At the DFT-PBEsol level, the (0001) surface plane of beta-MoSi2 (6.6 Å thick film) shows a work function of 4.24 eV. Measurements on MoSi2 (I4/mmm) find a work function of 4.73 eV.